When (NH4)3P3O6N3H3·H2O (P21) is calculated with r2SCAN+rVV10, the energy separation ΔE to the next valence band is 0.00 eV.

When BiAuS2 (P1) is calculated with r2SCAN+rVV10, the energy separation ΔE to the next valence band is 0.46 eV.

When BiB3O6 (Pca21) is calculated with r²SCAN, the energy separation ΔE to the next valence band is 0.00 eV.

When Rb2GaF5 (No. 123) is calculated with r²SCAN, the energy separation ΔE to the next valence band is 0.21 eV.